DFT results

r2SCAN meta-GGA predicts that the (21-31) twin boundary in hcp Ru with P solute (area per solute atom of 0.93 nm²) (remark: not checked against measurements; the host has moments that may be an artifact) has a free-surface segregation energy from a substitutional site in bulk Ru (negative if bound) (solute at its most stable site on either fracture surface) of -3.35 eV.